First-principles data

compound  system  theory  remark  Zn 2p chemical shift in binding energy, referenced to the average of all Zn sites in the defect-free film [eV]
amorphous In-Ga-Zn-O (In:Ga:Zn = 4:2:3)  Zn atom (with a share of the trapped electrons; neighbours O at 1.98, 2.04 and 2.06 Å; nearest metal In at 2.61 Å; 3.67 Å from the defect) at an O vacancy holding one H (charge -1; as H on metal; the missing O was bonded to 3 In and 1 Zn; nearest metals In at 2.2 Å, In at 2.2 Å, Zn at 2.3 Å, In at 2.3 Å and Ga at 3.2 Å)  HSE06 ΔSCF on r²SCAN geometries  not checked against measurements; a learned potential made the glass; it may ionize in a larger cell; metals trap two of the electrons, and in HSE06 such forms are almost never as stable as charge +1; without the cell's charged background, about 0.2 eV higher per unit of positive charge  -0.27